formula  space group  method  E_form [eV atom⁻¹]
MoW3  Pm-3n, no. 223  DFT (r2SCAN)  0.13